{"compound": "trigonal S₂Se₂TaW", "space_group": "P3m1", "system": "neutral S-on-Se antisite defect (S_Se) (next to 3 W), 24-atom cell", "method": "vdW-DF-C09", "density of states within about 0.4 eV of the Fermi energy [states/eV per atom]": 0.350}
{"compound": "LaNi2As2", "space_group": "Cmme", "system": "Zn substituting for Ni (4-fold site), 1 in 12", "method": "DFT-PBEsol", "density of states within about 0.4 eV of the Fermi energy [states/eV per atom]": 0.436}
{"compound": "Ni", "system": "substitutional Zn (Zn_Ni), 1 in 27", "method": "DFT-PBE", "density of states within about 0.4 eV of the Fermi energy [states/eV per atom]": 1.499, "spin polarization near the Fermi level [%]": -65.46, "net spin magnetic moment per cell [Bohr magnetons]": 15.61, "maximum spin magnetic moment on a single atom [Bohr magnetons]": 0.660}
{"compound": "PtPd2NiSi3Ge", "space_group": "Pm", "method": "DFT-PBEsol", "density of states within about 0.4 eV of the Fermi energy [states/eV per atom]": 0.274, "ΔH_mix relative to PtPd₂NiGe₄ (Pm) and PtPd₂NiSi₄ (Pm) [meV per atom]": -1.310}
{"compound": "orthorhombic C₅Nb₂Si₃", "space_group": "Imm2", "method": "DFT-PBEsol", "density of states within about 0.4 eV of the Fermi energy [states/eV per atom]": 0.489, "Hill-averaged shear modulus GH [GPa]": 63.03, "isotropic Young's modulus in the Voigt–Reuss–Hill (VRH) scheme [GPa]": 171.2, "polycrystalline Poisson's ratio ν (Hill average)": 0.358}
{"compound": "trigonal tantalum niobium nitride (Ta₂NbN₃)", "space_group": "P3", "system": "W substituting for Nb (W_Nb) (3-fold site), 1 in 6", "method": "DFT (r2SCAN)", "density of states within about 0.4 eV of the Fermi energy [states/eV per atom]": 0.138}
{"compound": "hexagonal barium niobium oxide (BaNbO₃)", "space_group": "P6₃/mmc", "system": "La substituting for Ba (La_Ba) (site 1 of 2), 1 in 6", "method": "AM05", "density of states within about 0.4 eV of the Fermi energy [states/eV per atom]": 0.238}
{"compound": "Pt", "method": "SCAN", "remark": "doubtful", "density of states within about 0.4 eV of the Fermi energy [states/eV per atom]": 1.381}
{"compound": "La5Pb3", "space_group": "P63/mcm", "system": "Cd substituting for Pb, 16.7% Cd", "method": "r²SCAN+D3(BJ)", "density of states within about 0.4 eV of the Fermi energy [states/eV per atom]": 1.023}
{"compound": "Na3AgIn2", "space_group": "Fd-3m", "method": "DFT-PBEsol", "density of states within about 0.4 eV of the Fermi energy [states/eV per atom]": 0.343}
{"compound": "orthorhombic ordered Zr₀.₇₅Ti₀.₂₅N", "space_group": "Pmmm", "system": "neutral vacancy on the Ti sublattice (V_Ti), 32-atom cell", "method": "DFT (LDA)", "density of states within about 0.4 eV of the Fermi energy [states/eV per atom]": 0.361}
{"compound": "hexagonal ordered Hf₀.₅Zr₀.₅N", "space_group": "P6̄m2", "system": "P substituting for N (P_N) (site 2 of 4), 4.17% P", "method": "DFT-PBE", "density of states within about 0.4 eV of the Fermi energy [states/eV per atom]": 0.268}
{"compound": "La2InGa11", "space_group": "Cm", "method": "DFT-PBEsol", "remark": "doubtful", "density of states within about 0.4 eV of the Fermi energy [states/eV per atom]": 0.186}
{"compound": "Hf2TiCN2", "space_group": "Imm2", "system": "neutral Ti-on-Hf antisite (site 2 of 2), 30-atom cell", "method": "DFT (r2SCAN)", "density of states within about 0.4 eV of the Fermi energy [states/eV per atom]": 0.308}
{"compound": "rhombohedral cobalt nickel silicide (CoNiSi₄)", "space_group": "R3̄m", "system": "Mn substituting for Co (Mn_Co), 1 in 4", "method": "WC", "density of states within about 0.4 eV of the Fermi energy [states/eV per atom]": 0.294}
{"compound": "monoclinic Re₄S₃Se₂Te₃", "space_group": "Cm", "method": "r²SCAN+D3(BJ)-ATM", "density of states within about 0.4 eV of the Fermi energy [states/eV per atom]": 0.286}
{"compound": "siderite (CFeO₃)", "space_group": "R3̄c", "system": "N substituting for O (N_O), 16.7% N", "method": "DFT-PBEsol", "remark": "doubtful", "density of states within about 0.4 eV of the Fermi energy [states/eV per atom]": 0.584, "spin polarization near the Fermi level [%]": -64.58}
{"compound": "cubic Li-Cd-Pd compound Li₂CdPd", "space_group": "Fm3̄m", "method": "WC", "density of states within about 0.4 eV of the Fermi energy [states/eV per atom]": 0.316}
{"compound": "orthorhombic ordered W₀.₅Mo₀.₅Si₂", "space_group": "Cmme", "method": "optB88-vdW", "density of states within about 0.4 eV of the Fermi energy [states/eV per atom]": 0.122}
{"compound": "monoclinic C₃GeSi₄", "space_group": "Pm", "method": "DFT-PBE", "density of states within about 0.4 eV of the Fermi energy [states/eV per atom]": 0.121}
{"compound": "hexagonal lanthanum silver copper silicide (La₂AgCuSi₂)", "space_group": "P6̄m2", "system": "Pb substituting for Ag (Pb_Ag), 1 in 4", "method": "DFT-PBEsol", "density of states within about 0.4 eV of the Fermi energy [states/eV per atom]": 0.637}
{"compound": "tetragonal molybdenum gallium arsenide (MoGaAs)", "space_group": "I4mm", "method": "DFT (r2SCAN)", "density of states within about 0.4 eV of the Fermi energy [states/eV per atom]": 0.220}
{"compound": "orthorhombic ordered TaAs₀.₅P₀.₅", "space_group": "Amm2", "method": "DFT-PBE", "density of states within about 0.4 eV of the Fermi energy [states/eV per atom]": 0.335}
{"compound": "orthorhombic HfN₆NbTa₂Ti₂", "space_group": "Pmm2", "method": "DFT (LDA)", "density of states within about 0.4 eV of the Fermi energy [states/eV per atom]": 0.419}
{"compound": "trigonal MoNbSe₃Te", "space_group": "P3m1", "system": "neutral Mo-on-Nb antisite defect (Mo_Nb), 24-atom cell", "method": "r²SCAN+rVV10", "density of states within about 0.4 eV of the Fermi energy [states/eV per atom]": 0.352}
{"compound": "C15 HfZn2", "space_group": "Fd-3m", "system": "neutral Zn vacancy, 24-atom cell", "method": "DFT (r2SCAN)", "remark": "doubtful: the average over energy may be far from the value at the Fermi level itself, and can even change the other way", "density of states within about 0.4 eV of the Fermi energy [states/eV per atom]": 0.903}
{"compound": "scandium niobium selenide (ScNbSe₆)", "system": "ultrathin sheet", "method": "DFT-PBEsol", "density of states within about 0.4 eV of the Fermi energy [states/eV per atom]": 0.284}
{"compound": "orthorhombic cobalt nickel silicide (CoNi₃Si₈)", "space_group": "Cmmm", "system": "neutral vacancy on the Ni sublattice (V_Ni) (site 2 of 2), 24-atom cell", "method": "DFT (r2SCAN)", "density of states within about 0.4 eV of the Fermi energy [states/eV per atom]": 0.233}
{"compound": "trigonal tantalum titanium carbide (Ta₂TiC₃)", "space_group": "P3̄m1", "system": "N substituting for C (N_C) (next to 3 Ta and 3 Ti), 1 in 12", "method": "DFT (LDA)", "density of states within about 0.4 eV of the Fermi energy [states/eV per atom]": 0.330}
{"compound": "1T-PtSe2", "space_group": "P-3m1", "method": "rev-vdW-DF2", "density of states within about 0.4 eV of the Fermi energy [states/eV per atom]": 0.268}
{"compound": "ThIrGa", "space_group": "P31m", "method": "rVV10", "density of states within about 0.4 eV of the Fermi energy [states/eV per atom]": 0.635}
{"compound": "tetragonal Al-Cu compound AlCu", "space_group": "P4/mmm", "method": "DFT-PBEsol", "density of states within about 0.4 eV of the Fermi energy [states/eV per atom]": 0.301}